Simulation summary

Ni2In2Ga (space group Immm) / r2SCAN / In NQCC (absolute value) 87.4 MHz / highest pure quadrupole resonance frequency of indium 13.4 MHz / V_zz(Ga) 14.8 ×10²¹ V/m² / η of the EFG at Ga 0.74 / Ga NQCC (absolute value) 61.1 MHz / highest pure quadrupole resonance frequency of gallium 33.2 MHz